Calculated properties

LaNO4 (I41/amd), (110) surface, 10.0 Å film; MACE-MPA-0 (machine-learned potential); E_surf: 0.56 J/m²
cubic Cu3Ni (No. 225); r2SCAN; D(E) averaged from about 0.4 eV below to about 0.4 eV above EF: 0.447 states/eV per atom